Compound  Space group  Functional  Remark  ΔH_mix relative to CdCN2 (R-3m) and BaCN2 (R-3m) [meV per atom]
Ba2CdC3N6  C2/m  BEEF-vdW  doubtful: the cell and its end members may not have kept one structure  20.69